DFT results

ωB97M-V//ωB97X-D3(BJ) run on the gas-phase dissociative electron attachment e⁻ + AlF2Br → AlF2 + Br⁻ (remark: not checked against measurements) finished: thermochemical reaction threshold ΔE(0 K) = 1.04 eV
transition-state theory on optB88-vdW//r2SCAN+rVV10 run on clean Cu(111) surface, reaction C6H6N* + H2O → aniline + OH* at a full inhibitor layer of aniline (bound by aniline → C6H6N* + ½ H2; 5.4 per nm²), surface cell area 1.48 nm², p = 10 Pa (remark: r2SCAN+rVV10 missed its lab check on layers' densities and losses; the reference surface relaxed to a lower form) finished: Arrhenius activation energy of the reaction from the adsorbed state at 250 °C = 0.14 eV, log10 of the rate constant from the adsorbed state in s⁻¹ at 250 °C = 11.3, log10 of the rate constant of the reverse reaction in s⁻¹ at 250 °C = 11.9, log10 of the reaction probability per surface collision at 250 °C = -5.8
ωB97M-V//ωB97X-D3(BJ) run on gas-phase dissociation GaMe3(PMe3)⁺ → GaMe3 + PMe3⁺ (remark: not checked against measurements) finished: 0 K dissociation energy = 1.01 eV
r2SCAN meta-GGA run on MnP-type NiSi, molybdenum–vacancy pair moving on the nickel sublattice, path: the lowest for long-range travel along one line (remark: a rival form or path lies close; not checked against measurements) finished: migration volume (positive if pressure raises the barrier) = 9.2 Å3, slope of migration energy vs. tensile biaxial strain in the (001) plane = -9 meV/%, strain coefficient of the migration energy under uniaxial tension along [100] = 29 meV/%
TASK on r2SCAN geometries run on Mo-doped SnO2 (P42/mnm, 6.25% of Sn sites substituted, 1.7×10²¹ cm⁻³), periodic dopants in the neutral charge state, lattice vectors of the r2SCAN-relaxed undoped host, spin-orbit effects omitted (remark: not checked against measurements) finished: host-core-aligned shift of the valence band maximum (VBM) with doping = 0.001 eV, band-unfolding weight of the VBM state = 100 %, percentage contribution of molybdenum to the valence band maximum (VBM) = 0.0 %, VBM spin splitting (minority − majority) = -0.004 eV, CBM shift upon doping, with host-core alignment = 0.219 eV, CBM spectral weight = 94 %
transition-state theory on r2SCAN+rVV10 run on bare TiN(100), reaction Ru(EtCp)2 → C14H17Ru* + H* (by C-H scission, on the surface's metal atoms; Ru(EtCp)2 = bis(ethylcyclopentadienyl)ruthenium) at a full inhibitor layer of hexanethiol (bound by HexSH → C6H13S* + ½ H2; 5.6 per nm²), less one molecule per cell,, 1.78 nm² cell, gas at 10 Pa (remark: not checked against measurements; from a constrained structure, not a true saddle; the final products' energy is unknown; with estimated vibrations) finished: log10 of the site-normalised net rate (s⁻¹) at 150 °C, parallel reactions not considered = -31.2, log10 of the site-normalised net rate (s⁻¹) at 250 °C, parallel reactions not considered = -25.4, log10 of the site-normalised net rate (s⁻¹) at 350 °C, parallel reactions not considered = -21.4
HSE06 on r2SCAN geometries run on Ge [Fd-3m], Sn on Ge's site at the 90° Shockley partial, Burgers vector 1/6⟨112⟩, line along ⟨110⟩, glide plane (111), core structure: glide set, with the double-period reconstruction, one defect per 16.1 Å of line (remark: the same calculation in r2SCAN missed its lab check in Si; an electronic state is unsure) finished: binding energy to the dislocation (positive = attractive) at a Fermi level 0.04 eV above the VBM = 0.36 eV, binding energy to the dislocation (positive = attractive) at a Fermi level 0.61 eV above the VBM = 0.36 eV
DFT-LDA run on rutile TiO2 with 1 Ti replaced by Sr and 2 interstitial hydrogen in a supercell of 16 formula units, most stable configuration found, fully relaxed cell, P1 symmetry, parent rutile axes a ≤ b, monodomain response at 0 K and fixed strain (remark: the same calculation in r2SCAN+rVV10 missed its lab check; the rutile cell can't hold a distortion that may lower it; undoped rutile TiO2 comes out much too soft) finished: ΔD/(ε_0 ΔE) along c between E = ±1 MV/cm = 134, P(1 MV/cm) − P(0) along c in the stiffer sense = 11.44 μC/cm2, stored energy density at 1 MV/cm along c (stiffer field polarity) = 5.60 J/cm³, electric polarisation induced by a 1 MV/cm field in the more polarisable sense of the c axis = 12.19 μC/cm2, stored energy density at 1 MV/cm along c (softer field polarity) = 6.09 J/cm³
RPBE run on an O vacancy near the interface of amorphous Al2O3 on amorphous InGaZn4O7, 5.2 Å into the amorphous Al2O3 from interface 1, total charge 0, reaction: the O vacancy + H2 → 2 H on its cations (remark: one path at one site in one model; may include a change elsewhere in the stack; not checked against measurements) finished: energy of the final state with respect to the neutral site plus free H2 = -0.10 eV
HSE06 on r2SCAN+rVV10 geometries run on M-phase (P21/c) ZrO2 (100) film with 6 layers of metal ions and vacuum on both sides, surface substitution 3 O → 2 N, coverage 1 per 28 Å² on each side (remark: not checked against measurements; the k-mesh can miss a band edge) finished: two-surface average ionization energy (IE) = 6.12 eV, electron affinity χ (two-surface average) = 2.29 eV, calculated VBM–CBM gap (counting any surface states) = 3.84 eV
PBE0-D3(BJ)//ωB97X-D3(BJ) run on gas-phase dissociative electron attachment e⁻ + MoPhCl5 → MoPhCl4⁻ + Cl (remark: not checked against measurements) finished: thermochemical reaction threshold ΔE(0 K) = -2.51 eV
r2SCAN-D4//ωB97X-D3(BJ) run on gas-phase negative ion formation via e⁻ + SiCl2(OH)2 → SiCl(OH)2 + Cl⁻ (remark: not checked against measurements) finished: thermochemical reaction threshold ΔE(0 K) = 1.22 eV